Task: estimate the DFT (r2SCAN) result for the (411) surface of Zr4TaAl3 (I4/mcm) (remark: on (411), with the saddle 0.86 eV below the gas).
Answer: dissociative adsorption barrier of gas-phase H2O (r2SCAN) 0.00 eV

Task: estimate the DFT (r2SCAN) result for the (103) surface of Ti3Re2Ni (P4/mmm) (no spin).
Answer: work function Φ 4.54 eV

Task: estimate the r2SCAN+rVV10 result for Sc5Te2 (Cmcm).
Answer: elongation ratio of the Wulff shape 1.1, ECS flatness 1.05, dominant facet family's share of the equilibrium crystal shape (ECS) area 36 %, Wulff-averaged surface energy 1.104 J/m^2, formation energy E_f of 5 nm NPs -0.575 eV/atom and Wadell sphericity of the Wulff polyhedron 0.95

Task: estimate the DFT (r2SCAN) result for GaFeMgO4 (P4122).
Answer: atomic volume 10.3 Å3/atom